SevenNet-0 (machine-learned potential) gives CsNaCdS2 (space group I-4m2) (remark: without LO-TO splitting) a highest optical phonon frequency at Γ of 261 1/cm.